Computed values

[transition-state theory on HSE06-D3(BJ)//r2SCAN+rVV10] monoclinic HfO₂(001) after amination to coverages of 3.8 nm⁻² bridging NH₂ and 3.8 nm⁻² bridging OH, reaction O-H* + MoO2Cl2 → O-MoO2Cl* + HCl, A = 1.06 nm², P = 10 Pa (remark: r2SCAN+rVV10 missed its lab check on sticking probabilities; a lower path may exist; the products lie above the transition state; the saddle may be that of another motion; the slab has a lower form; with estimated vibrations): log10 of the rate constant from the adsorbed state in s⁻¹ at 250 °C = 0.2